Computed values

HSE06 run on HfZrO₄ (HZO) in Pc, monoclinic, substitutional Y impurity at the Zr site adjacent to a substitutional Ta impurity at the Hf site (Y_Zr–Ta_Hf), ordered mixed crystal (remark: the host may rearrange around Y_Zr(+1)) finished: binding energy (positive if they attract) (Fermi level at the host's own trapped hole's level) = 0.06 eV
HSE06 run on Sr(H₂PO₂)₂ (strontium hypophosphite) in C2/c, monoclinic, (001) surface plane, outermost layer HO, subsurface O, from the bulk band edges finished: ionization energy = 8.04 eV
r2SCAN+rVV10 run on Sb3AsS6 in Pmc21, (010) surface, ending in S over As, S, S and Sb, from the bulk band edges finished: ionization energy = 6.46 eV
r2SCAN with HSE06 band edges run on α′-gallium(III) sulfide in Cc, monoclinic, H interstitial (Hᵢ) finished: transition level above valence band (+1/-1) = 2.04 eV, transition level below conduction band (+1/-1) = 0.91 eV
r2SCAN with HSE06 band edges run on InGa3N4 in P-43m, N vacancy finished: emission width at 300 K (electron capture at charge +2) = 0.47 eV
r2SCAN run on Al₂Ba in Fd-3m, cubic, neutral Ba vacancy (V_Ba), Ba-rich chemical potentials finished: formation energy = 2.14 eV
HSE06 run on tetradymite-type Bi₂Te₂Se in R-3m, rhombohedral, (0001) surface plane, outermost layer Te, subsurface Bi, from the bulk band edges finished: ionization energy = 5.31 eV
r2SCAN with HSE06 band edges run on BaCu₂SnS₄ (CBTS) in P3₁21, trigonal, substitutional La impurity at the Ba site (La_Ba), in the growth limit that most favours this defect finished: formation energy with Fermi level in mid gap = 0.43 eV